{"compound": "BiInO3", "space_group": "Pna21", "method": "r²SCAN", "relative change in cell parameter a (%) for a relative volume change of 1%": 0.05, "percent change in lattice parameter b per 1% change in volume": 0.26, "% change in c per 1% change in cell volume": 0.69}
{"compound": "GaAl2Sb3", "space_group": "Cc", "method": "r²SCAN+rVV10", "relative change in cell parameter a (%) for a relative volume change of 1%": 0.33, "percent change in lattice parameter b per 1% change in volume": 0.34, "% change in c per 1% change in cell volume": 0.33}